Q: What does rev-vdW-DF2 give for the band of the Si-O stretch of OH bonded to Si (mixed with the motion of the slab's own bonds; bend of OH bonded to Si; 2 modes per cell) at the reacting site before the step O-SiMe3* + MgCp2 → O-Mg(C5H5)* + Si(C5H5)Me3 (earlier: SiMe3(NMe2) binds at O-H and loses NMe2 as HNMe2) on hydroxylated α-cristobalite SiO₂(101) (single silanols, 4.9 OH/nm²) (1.6 nm² per periodic cell)?
A: The mean length of the bonds involved in the stretch is 1.638 Å.